PrNiIn4 (No. 63)
functional: r2SCAN meta-GGA
density: 8.07 g/cm³
decomposition energy (negative if stable): -3 meV atom⁻¹
electronic DOS g(EF): 0.37 per eV per atom

Sr2Si5N8 (No. 31)
functional: r2SCAN+rVV10
density: 3.93 g/cm³
decomposition energy (negative if stable): -52 meV atom⁻¹
cohesive energy: 5.88 eV/atom

AgZn2GaSe4 (No. 121)
functional: r2SCAN meta-GGA
density: 5.45 g/cm³
decomposition energy (negative if stable): 9 meV atom⁻¹
cohesive energy: 3.03 eV/atom

Ir3Ge2 (No. 63)
functional: r2SCAN meta-GGA
density: 16.09 g/cm³
decomposition energy (negative if stable): 82 meV atom⁻¹
cohesive energy: 6.01 eV/atom
electronic DOS g(EF): 0.30 per eV per atom

SrMgCl4 (No. 88)
functional: r2SCAN+rVV10
density: 2.74 g/cm³
decomposition energy (negative if stable): 32 meV atom⁻¹
cohesive energy: 4.05 eV/atom

L12 LaSn3
functional: r2SCAN+rVV10
density: 7.55 g/cm³
decomposition energy (negative if stable): -9 meV atom⁻¹
cohesive energy: 4.27 eV/atom
electronic DOS g(EF): 0.70 per eV per atom

BiScS3 (No. 161)
functional: r2SCAN+rVV10
density: 4.91 g/cm³
decomposition energy (negative if stable): 41 meV atom⁻¹
cohesive energy: 4.49 eV/atom

VMnCoGa (P-43m)
functional: r2SCAN meta-GGA
density: 7.92 g/cm³
decomposition energy (negative if stable): 53 meV atom⁻¹
cohesive energy: 4.13 eV/atom
electronic DOS g(EF): 0.52 per eV per atom

LiAlSe2 (No. 33)
functional: r2SCAN meta-GGA
density: 3.42 g/cm³
decomposition energy (negative if stable): -101 meV atom⁻¹
cohesive energy: 3.82 eV/atom

NbMoS4 (No. 187)
functional: optB86b-vdW
density: 4.79 g/cm³
decomposition energy (negative if stable): 17 meV atom⁻¹
electronic DOS g(EF): 0.44 per eV per atom

Y2AsS (No. 166)
functional: r2SCAN meta-GGA
density: 5.16 g/cm³
decomposition energy (negative if stable): 2 meV atom⁻¹
electronic DOS g(EF): 0.30 per eV per atom

RbCuBr2 (No. 15)
functional: r2SCAN+rVV10
density: 4.32 g/cm³
decomposition energy (negative if stable): 12 meV atom⁻¹
cohesive energy: 3.14 eV/atom

CoGeS (No. 14)
functional: r2SCAN meta-GGA
density: 6.34 g/cm³
decomposition energy (negative if stable): 24 meV atom⁻¹
cohesive energy: 4.19 eV/atom

BaIn4Te7 (No. 31)
functional: r2SCAN+rVV10
density: 5.55 g/cm³
decomposition energy (negative if stable): 45 meV atom⁻¹
cohesive energy: 3.22 eV/atom

Ca3GaN3 (No. 12)
functional: r2SCAN meta-GGA
density: 3.72 g/cm³
decomposition energy (negative if stable): 57 meV atom⁻¹
cohesive energy: 4.26 eV/atom

Dy3Pd2Ga9 (No. 71)
functional: r2SCAN meta-GGA
density: 8.82 g/cm³
decomposition energy (negative if stable): -6 meV atom⁻¹
electronic DOS g(EF): 0.18 per eV per atom

Cu4HfSe4 (No. 121)
functional: r2SCAN meta-GGA
density: 6.68 g/cm³
decomposition energy (negative if stable): 48 meV atom⁻¹
cohesive energy: 4.14 eV/atom

Pr7Hg3 (No. 186)
functional: r2SCAN meta-GGA
density: 8.00 g/cm³
decomposition energy (negative if stable): 45 meV atom⁻¹
electronic DOS g(EF): 0.96 per eV per atom

DyBi (No. 225)
functional: r2SCAN meta-GGA
density: 9.87 g/cm³
decomposition energy (negative if stable): -278 meV atom⁻¹
electronic DOS g(EF): 0.11 per eV per atom

Pt2Bi3Sb (No. 4)
functional: vdW-DF-cx
density: 12.71 g/cm³
decomposition energy (negative if stable): 9 meV atom⁻¹
electronic DOS g(EF): 0.28 per eV per atom

tetragonal ZrO2
functional: r2SCAN meta-GGA
density: 6.04 g/cm³
cohesive energy: 7.51 eV/atom
experiment: density = 6.1 g/cm³ (tetragonal); ZrO2 (phase not stated): cohesive energy = 7.6 eV per atom

Ti2Nb8Mo (C2/m)
functional: r2SCAN meta-GGA
density: 8.03 g/cm³
decomposition energy (negative if stable): 21 meV atom⁻¹
cohesive energy: 6.05 eV/atom
electronic DOS g(EF): 1.23 per eV per atom

Al2GeSe (No. 122)
functional: r2SCAN+rVV10
density: 3.64 g/cm³
decomposition energy (negative if stable): 20 meV atom⁻¹
cohesive energy: 3.99 eV/atom

cubic Sr2Si (Fm-3m)
functional: r2SCAN meta-GGA
density: 3.05 g/cm³
decomposition energy (negative if stable): 6 meV atom⁻¹
cohesive energy: 3.21 eV/atom

Zr5InPb3 (No. 193)
functional: r2SCAN meta-GGA
density: 9.59 g/cm³
decomposition energy (negative if stable): -17 meV atom⁻¹
cohesive energy: 4.77 eV/atom
electronic DOS g(EF): 0.58 per eV per atom

Rh (No. 225)
functional: r2SCAN+rVV10
density: 12.58 g/cm³
decomposition energy (negative if stable): 2 meV atom⁻¹
cohesive energy: 5.82 eV/atom
electronic DOS g(EF): 1.22 per eV per atom
experiment: density = 12.41 g/cm³ (at STP), cohesive energy = 5.76 eV per atom (heat of sublimation)

K3GdI6 (No. 14)
functional: r2SCAN meta-GGA
density: 3.83 g/cm³
decomposition energy (negative if stable): -3 meV atom⁻¹
cohesive energy: 3.09 eV/atom

AgMnVO4 (No. 62)
functional: r2SCAN+U
density: 5.26 g/cm³
decomposition energy (negative if stable): 11 meV atom⁻¹

Ru5CuAl6 (Immm)
functional: r2SCAN meta-GGA
density: 7.66 g/cm³
decomposition energy (negative if stable): -8 meV atom⁻¹
cohesive energy: 5.45 eV/atom
electronic DOS g(EF): 0.40 per eV per atom

Ba3CdTa2O9 (No. 164)
functional: r2SCAN meta-GGA
density: 7.84 g/cm³
decomposition energy (negative if stable): -50 meV atom⁻¹
cohesive energy: 6.28 eV/atom

TiFeCoSi (No. 216)
functional: r2SCAN meta-GGA
density: 6.83 g/cm³
decomposition energy (negative if stable): 37 meV atom⁻¹
cohesive energy: 5.25 eV/atom
electronic DOS g(EF): 0.26 per eV per atom

Fe3Co3Si2 (No. 160)
functional: r2SCAN meta-GGA
density: 7.66 g/cm³
decomposition energy (negative if stable): -2 meV atom⁻¹
cohesive energy: 5.07 eV/atom
electronic DOS g(EF): 0.18 per eV per atom